Formula	Space group	System	Method	Remark	Result	experiment
WSe2 (tungsten diselenide)	-	free-standing 2D crystal	hybrid DFT (HSE06)	-	calculated E_g 2.20 eV	-
CsCuI3	P63/mmc	-	DFT-PBE	-	average volume per atom 38.9 Å^3/atom	-
Ca4Cr6O13	I-43m	-	DFT (r2SCAN)	-	magnetic moment per atom 0.78 μB per atom	-
TiNb3Co8	P-4m2	-1.5% isotropic strain within the (001) plane	MACE-MPA-0 (machine-learned potential)	-	strain energy 4.753 meV atom⁻¹; mean in-plane stress σ_∥ (positive = tensile) -4.076 GPa	-
FeBrCl	P4/nmm	-	WC	-	largest atomic spin magnetic moment 3.558 Bohr magnetons	-
cubic ZrO2	Fm-3m	at 10 GPa	DFT-PBE	-	static relative permittivity 36.4	ZrO2 (cubic, Fm-3m) at ambient pressure: static permittivity 29.3
CuIn2O4	Fd-3m	-	DFT-PBEsol	-	density of states within about 0.4 eV of the Fermi energy 0.488 states/eV per atom; spin polarization near the Fermi level -74.09 %; largest atomic spin magnetic moment 0.594 Bohr magnetons	-
Ge2SbScSe5	-	free-standing 2D crystal, biaxially strained in plane by -1%	DFT-PBEsol	doubtful	directional harmonic mean hole mass ⟨1/m_h*⟩⁻¹ 0.221 mₑ	-
Ge3As4	P63/m	-	MS2	doubtful: it includes the strain energy of another functional's geometry	heat of formation 0.23 eV atom⁻¹	-
Ga2AlAs3	Imm2	+4.5% isotropic strain within the (001) plane	HSE06@PBE	-	calculated E_g 0.91 eV	-
PtGa	P213	cell parameters taken from PtAl	DFT (r2SCAN)	-	calculated E_g 0.00 eV	unstrained PtGa (B20, P213): band gap 0 eV (a metal, no gap)
NbMo3	P2/m	-	DFT-PBE	-	density of states within about 0.2 eV of the Fermi energy 0.495 states/eV per atom; mean Fermi speed 7.023 10⁵ m/s	-